compound & theory & remark & activation enthalpy at 298 K (one step) [kJ/mol] & activation entropy at 298 K and 1 bar (one step) [J/(mol K)] \\
\hline
the gas-phase reaction TiCl3(OiPr) → TiHCl3 + Me2CO & PBE0-D3(BJ) & not checked against measurements; the saddle lies below the separated products; a structure keeps a stray imaginary mode & 206.8 & 3 \\